Calculated properties

HSE06-D3(BJ)//r²SCAN+rVV10 gives the etch step (*O)2ZrF2 + H2O(g) → (*O)ZrF2(OH)···*OH (H2O adding across the Zr-O back bond; once the site has reacted with 1 HF; Zr in place of the reacting Si atom; the site also has a dative bond to *OH) on α-cristobalite SiO2(101) with 4.9 single silanols per nm² (1.63 nm² cell) (remark: r2SCAN+rVV10 missed its lab check on barriers) an activation barrier relative to the adsorbed reactants of 0.79 eV, a relative TS energy (separated reactants = 0) of -0.08 eV and a reverse activation energy of 0.06 eV.